Calculated properties

- Cu2Ag3Sn intermetallic [No. 65]: HSE06 volume 17 Å³/atom
- Ta2GeSeTe [No. 156]: vdW-DF-cx volume 22 Å³/atom